HSE06 gives Ga substituting for Al in Pd2CuAl4 (space group P4/mmm) (1 in 16) a DOS near E_F (about ±0.4 eV) of 0.256 states/eV per atom. AM05 predicts that Zn substituting for Au in Pd3AuBi6Sb2 (space group R-3) (1 in 4) has a DOS near E_F (about ±0.4 eV) of 0.464 states/eV per atom. r2SCAN+SOC gives neutral interstitial In (Inᵢ) in BiIn₂Pd₈ (space group P4/mmm, tetragonal) (33 atoms/cell) a DOS near E_F (about ±0.4 eV) of 0.332 states/eV per atom. r2SCAN+rVV10 gives MoTiW₂Se₈ (space group Pmm2, orthorhombic) a DOS near E_F (about ±0.4 eV) of 0.296 states/eV per atom. r2SCAN+SOC predicts that a neutral Cu-on-Pt antisite defect (Cu(Pt)) in CuPd₉Pt₂ (space group P4/mmm, tetragonal) (48 atoms/cell) has a DOS near E_F (about ±0.4 eV) of 1.363 states/eV per atom. optB88-vdW predicts that Ir substituting for Ni in B2 NiAl (space group Pm-3m) (1 in 16) has a DOS near E_F (about ±0.4 eV) of 0.421 states/eV per atom. PBEsol predicts that ordered Hf₀.₃₇₅Zr₀.₅Ti₀.₁₂₅N (space group P3m1, trigonal) has a DOS near E_F (about ±0.4 eV) of 0.272 states/eV per atom, a polycrystalline shear modulus in the Voigt-Reuss-Hill approximation of 157.4 GPa, a Hill-averaged Young's modulus of 395.6 GPa, a single-crystal elastic constant C11 of 518.6 GPa, a single-crystal elastic constant C12 of 152.2 GPa and a single-crystal elastic constant C13 of 132.0 GPa. r²SCAN predicts that Yb2Pd2In (space group P4/mbm) (remark: doubtful: the average over energy may be far from the value at the Fermi level itself, and can even change the other way) has a DOS near E_F (about ±0.4 eV) of 4.942 states/eV per atom.